DFT results

When zinc zirconium oxide (Zn2ZrO4) (Pbam, No. 55) is calculated with DFT-PBEsol, the transverse speed of sound in a polycrystal is 3.176 km/s and the elastic Debye temperature is 467.5 K.

We ran DFT-HSE06 on the Ta-Rh-Zn compound TaRh2Zn (Pmmm, No. 47) and found that its transverse speed of sound in a polycrystal is 2.372 km/s and its elastic Debye temperature is 323.9 K.

When rubidium molybdenum fluoride (RbMoF6) (R-3, No. 148) is calculated with DFT-PBEsol, the transverse speed of sound in a polycrystal is 1.249 km/s and the elastic Debye temperature is 162.1 K.

When Cd2Hg4S3Se2Te (P1, No. 1) is calculated with DFT-PBEsol, the transverse speed of sound in a polycrystal is 1.438 km/s and the elastic Debye temperature is 159.7 K.

When CdMgSe2Te2Zn2 (C2, No. 5) is calculated with PET-OMAD-S (machine-learned potential), the transverse speed of sound in a polycrystal is 1.879 km/s and the elastic Debye temperature is 207.8 K.

When Cd2Hg2SSe3 (Pm) is calculated with DFT-PBEsol, the transverse speed of sound in a polycrystal is 1.467 km/s and the elastic Debye temperature is 163.0 K.

We ran DFT (LDA) on ZnCdHg2SeTe3 (Pmm2) and found that its transverse speed of sound in a polycrystal is 1.533 km/s and its elastic Debye temperature is 165.2 K.

We ran HSEsol+SOC on Cd4S3Te (Cm, No. 8) and found that its transverse speed of sound in a polycrystal is 1.813 km/s and its elastic Debye temperature is 203.3 K.

We ran DFT-PBEsol on LaCuAs (P-6m2) and found that its transverse speed of sound in a polycrystal is 2.894 km/s and its elastic Debye temperature is 346.9 K.

When lead germanide (PbGe3) (C2/m, No. 12) is calculated with DFT-PBEsol, the transverse speed of sound in a polycrystal is 1.991 km/s and the elastic Debye temperature is 220.2 K.

We ran DFT-PBEsol on Cu2AuAg6Sn3 (C2/m) and found that its transverse speed of sound in a polycrystal is 1.604 km/s and its elastic Debye temperature is 208.5 K.

We ran DFT-PBEsol on rubidium rhenium chloride (RbReCl6) (R-3, No. 148) and found that its transverse speed of sound in a polycrystal is 1.170 km/s and its elastic Debye temperature is 131.0 K.

We ran DFT-PBEsol on NaAgGe2H6 (Pm) and found that its transverse speed of sound in a polycrystal is 1.362 km/s and its elastic Debye temperature is 188.2 K.

We ran DFT-PBEsol on AlBrCl5Rb (P1, No. 1) and found that its transverse speed of sound in a polycrystal is 1.011 km/s and its elastic Debye temperature is 104.0 K.

We ran DFT-PBEsol on Ac4AsPH4Br2 (C2/m) and found that its transverse speed of sound in a polycrystal is 2.266 km/s and its elastic Debye temperature is 267.6 K.

When the Mg-Co-Zn-Cu compound Mg2CoZnCu2 (C2/m, No. 12) is calculated with PET-OMat-S (machine-learned potential), the transverse speed of sound in a polycrystal is 2.830 km/s and the elastic Debye temperature is 385.7 K.